Formula	Symmetry	Theory	Elastic stiffness constant C11 [GPa]	Elastic stiffness constant C12 [GPa]	Elastic stiffness constant C13 [GPa]	Elastic stiffness constant C22 [GPa]	Elastic stiffness constant C23 [GPa]	Elastic stiffness constant C33 [GPa]
Ru(Se2O5)(SeO4)	Cc	r2SCAN meta-GGA	72.6	32.7	24.5	44.0	25.0	58.1